Computed values

At the WC level, Li3GdAg4 (space group #229) (remark: doubtful) shows a density of states within about 0.4 eV of the Fermi energy of 0.754 states/eV per atom. According to r2SCAN+rVV10, a neutral As vacancy in Cu2As (space group P4/nmm) (24-atom cell) has a density of states within about 0.4 eV of the Fermi energy of 0.308 states/eV per atom. According to PBE, the neutral silicon vacancy (V_{Si}) (site 3 of 5) in ordered WGe0.25Si1.75 (space group #38) (24-atom host supercell) has a density of states within about 0.4 eV of the Fermi energy of 0.340 states/eV per atom. At the r2SCAN level, indium-site cadmium (Cd_{In}) (6-fold site) in CuIn5Se8 (space group #119) (sublattice concentration 1/10) shows a density of states within about 0.4 eV of the Fermi energy of 0.342 states/eV per atom. At the PBEsol level, Ti7CN6 (space group #166) shows a density of states within about 0.4 eV of the Fermi energy of 0.377 states/eV per atom. At the PBEsol level, the neutral sulfur vacancy (V_{S}) (4-fold site) in KFe2S3 (space group #63) (24-atom host supercell) (remark: doubtful) shows a density of states within about 0.4 eV of the Fermi energy of 0.518 states/eV per atom, an electron spin polarization in an energy window around EF of 4.58 %, a total spin magnetic moment of the cell of 3.881 μ_B and a largest local magnetic moment (spin contribution) of 1.950 μ_B. According to PBEsol, the neutral boron vacancy (V_{B}) (site 2 of 2) in FeNiB2 (space group #11) (32-atom host supercell) has a density of states within about 0.4 eV of the Fermi energy of 0.523 states/eV per atom, an electron spin polarization in an energy window around EF of -24.35 %, a total spin magnetic moment of the cell of 3.369 μ_B and a largest local magnetic moment (spin contribution) of 0.967 μ_B. At the PBE+D3(BJ) level, TaPtS2Se2 (space group P-3m1) shows a density of states within about 0.4 eV of the Fermi energy of 0.309 states/eV per atom. According to PBE, PtNi3Si4 (space group Pm) has a density of states within about 0.4 eV of the Fermi energy of 0.297 states/eV per atom. At the LDA level, Sb substituting for Ti in TiMoS2Se2 (space group P-6m2) (1 in 4) shows a density of states within about 0.4 eV of the Fermi energy of 0.333 states/eV per atom. According to r2SCAN, phosphorus-site arsenic (As_{P}) in Pd8PI (space group #81) (sublattice concentration 1/4) has a density of states within about 0.4 eV of the Fermi energy of 0.486 states/eV per atom. According to r2SCAN, cobalt-site iron (Fe_{Co}) in NbMoCo4 (space group #216) (Fe doping level: 25%) has a density of states within about 0.4 eV of the Fermi energy of 1.003 states/eV per atom, an electron spin polarization in an energy window around EF of -14.30 %, a total spin magnetic moment of the cell of 8.504 μ_B and a largest local magnetic moment (spin contribution) of 2.738 μ_B.